Computed values

CaBaPBr (space group R3m, #160), in the BaCaPCl lattice / DFT (r2SCAN) / average nearest-neighbor distance: 3.002 Å / mean Br-site bond distance (CN = 6): 3.286 Å
LuMg2As2 (space group P-3m1, #164), in the Mg2LaAs2 lattice / DFT (PBEsol) / average nearest-neighbor distance: 2.734 Å / mean Lu-site bond distance (CN = 6): 3.028 Å
Sn4GeSi3 (space group R3m, #160), shear strain of +6.75% between the [1-100] and [0001] directions / DFT (r2SCAN) / average nearest-neighbor distance: 2.552 Å / shortest Sn nearest-neighbour distance: 2.600 Å / longest center-to-vertex distance in the Sn coordination polyhedron: 2.792 Å
AgAu5 (space group P-62m, #189), shear strain of +1.5% between the [0001] and [11-20] directions / DFT (r2SCAN) / average nearest-neighbor distance: 2.896 Å / shortest Au nearest-neighbour distance: 2.896 Å / longest center-to-vertex distance in the Au coordination polyhedron: 2.957 Å
TiSn2O6 (space group P-31m), on the lattice of ZrSn2O6 / DFT (r2SCAN) / average nearest-neighbor distance: 2.070 Å / mean Ti-site bond distance (CN = 6): 2.059 Å
LaBrI2 (space group Cmcm, #63), (010) plane strained biaxially by +3%, remaining dimensions unchanged / HSE06+D3 / average nearest-neighbor distance: 3.151 Å / shortest I nearest-neighbour distance: 3.335 Å / longest center-to-vertex distance in the I coordination polyhedron: 3.517 Å
In4BaGe2Si (space group P4/mmm, #123), in the BaMg4Ge2Si lattice / DFT (PBEsol) / average nearest-neighbor distance: 2.775 Å / mean In-site bond distance (CN = 4): 2.769 Å
PbVZr (space group I4/mmm, #139), in the ZrVSb lattice / DFT (r2SCAN) / average nearest-neighbor distance: 2.821 Å / mean Pb-site bond distance (CN = 9): 2.845 Å
BiLiCs2Cl6 (space group Fm-3m, #225), in the Cs2LiYCl6 lattice / DFT (r2SCAN) / average nearest-neighbor distance: 2.791 Å / mean Bi-site bond distance (CN = 6): 2.694 Å
SiSSe (space group C2/m), -4.5% biaxial strain in the (001) plane, other dimensions held / HSE06+D3 / average nearest-neighbor distance: 2.161 Å / shortest S nearest-neighbour distance: 2.116 Å / longest center-to-vertex distance in the S coordination polyhedron: 2.116 Å
PbZn6S6Se (space group R3m, #160), in the Zn6HgS6Se lattice / DFT (r2SCAN) / average nearest-neighbor distance: 2.344 Å / mean Pb-site bond distance (CN = 4): 2.784 Å
Ca2HgNAs (space group P4/mmm), on the lattice of Ca2HgNSb / DFT (PBEsol) / average nearest-neighbor distance: 2.534 Å / mean As-site bond distance (CN = 12): 3.347 Å
Mg4CuIr (space group P4/mmm, #123), in the IrCuIn4 lattice / DFT (r2SCAN) / average nearest-neighbor distance: 2.708 Å / mean Mg-site bond distance (CN = 4): 2.742 Å
Ir2PdLi3 (space group Cmmm), on the lattice of Ir2PdZn3 / DFT (r2SCAN) / average nearest-neighbor distance: 2.486 Å / mean Li-site bond distance (CN = 8): 2.619 Å
GaCd2LiO4 (space group I-42m, #121), in the LiZn2GaO4 lattice / hybrid DFT (HSE06) / average nearest-neighbor distance: 1.882 Å / mean Cd-site bond distance (CN = 4): 2.087 Å
Zn4HgTe5 (space group I-4m2, #119), shear strain of +3.6% between the [100] and [001] directions / hybrid DFT (HSE06) / average nearest-neighbor distance: 2.670 Å / shortest Te nearest-neighbour distance: 2.646 Å / longest center-to-vertex distance in the Te coordination polyhedron: 2.822 Å
Ag2CdSiS4 (space group Pmn21), +1.2% shear strain between [010] and [100] / hybrid DFT (HSE06) / average nearest-neighbor distance: 2.286 Å / shortest Si nearest-neighbour distance: 2.127 Å / longest center-to-vertex distance in the Si coordination polyhedron: 2.144 Å
ZrTa2C (space group Cmmm), +2% biaxial strain in the (001) plane, other dimensions held / DFT (r2SCAN) / average nearest-neighbor distance: 2.229 Å / shortest C nearest-neighbour distance: 2.151 Å / longest center-to-vertex distance in the C coordination polyhedron: 2.466 Å
Sc3Ga5N8 (space group P3m1, #156), in the Ga5Al3N8 lattice / DFT (r2SCAN) / average nearest-neighbor distance: 1.905 Å / mean Sc-site bond distance (CN = 4): 1.978 Å
NiAs-type ScTe, under uniaxial strain of +3% in the [11-20] direction, other dimensions fixed / DFT (r2SCAN) / average nearest-neighbor distance: 2.966 Å / shortest Te nearest-neighbour distance: 2.966 Å / longest center-to-vertex distance in the Te coordination polyhedron: 2.985 Å
TaMoWC3 (space group P-6, #174), in the WMoCrC3 lattice / DFT (r2SCAN) / average nearest-neighbor distance: 2.140 Å / mean Ta-site bond distance (CN = 6): 2.174 Å
ZnNa2GeSeS3 (space group Cm, #8), in the Na2ZnSnSeS3 lattice / DFT (r2SCAN) / average nearest-neighbor distance: 2.420 Å / mean Ge-site bond distance (CN = 4): 2.289 Å
BiEr2O2 (space group I4/mmm, #139), in the La2BiO2 lattice / DFT (PBEsol) / average nearest-neighbor distance: 2.560 Å / mean Er-site bond distance (CN = 4): 2.248 Å
Cr3Si (space group Fm-3m, #225), in the Co3Si lattice / DFT (r2SCAN) (remark: doubtful) / average nearest-neighbor distance: 2.399 Å / mean Cr-site bond distance (CN = 8): 2.399 Å
Al2Co (space group Fm-3m, #225), in the PtAl2 lattice / DFT (r2SCAN) / average nearest-neighbor distance: 2.557 Å / mean Co-site bond distance (CN = 8): 2.557 Å
Heusler GaNi2Ta, in the HfNi2Ga lattice / DFT (PBEsol) / average nearest-neighbor distance: 2.595 Å / mean Ta-site bond distance (CN = 8): 2.595 Å
ZnMgO2 (space group I41/amd, #141), under uniaxial strain of -2.4% in the [001] direction, other dimensions fixed / DFT (r2SCAN) / average nearest-neighbor distance: 2.062 Å / shortest Mg nearest-neighbour distance: 2.045 Å / longest center-to-vertex distance in the Mg coordination polyhedron: 2.114 Å
SrCu2Si (space group P63/mmc), on the lattice of CaCu2Si / DFT (r2SCAN) / average nearest-neighbor distance: 2.511 Å / mean Sr-site bond distance (CN = 14): 3.214 Å
Rh2Mn (space group C2/m, #12), in the MnPd2 lattice / DFT (r2SCAN) / average nearest-neighbor distance: 2.702 Å / mean Rh-site bond distance (CN = 12): 2.768 Å
NbB2 (space group Pmmn, #59), in the WB2 lattice / DFT (r2SCAN) / average nearest-neighbor distance: 1.945 Å / mean Nb-site bond distance (CN = 8): 2.323 Å
AlCu6Ta (space group P4/mmm, #123), in the TaPd6Al lattice / DFT (PBEsol) / average nearest-neighbor distance: 2.742 Å / mean Cu-site bond distance (CN = 12): 2.744 Å
O1-NiO2 (space group P-3m1), +2.4% shear strain between [1-100] and [0001] / HSE06+D3 / average nearest-neighbor distance: 1.846 Å / shortest O nearest-neighbour distance: 1.846 Å / longest center-to-vertex distance in the O coordination polyhedron: 1.846 Å